First-principles data

We ran r2SCAN+rVV10 on the band of the rock of SiH3 bonded to O (2 modes per cell) at the reacting site after the step O-H* + SiH3(NiPr2) → O-SiH3* + HNiPr2 on amorphous SiO2 with 4.1 OH per nm² (1.5 nm² cell) (remark: not checked against measurements; one small patch, and a learned potential made the glass; the product may have lower forms; less sure, as it couples to atoms that were held) and found that its infrared intensity (per cell, field normal to the surface) is 75 km/mol.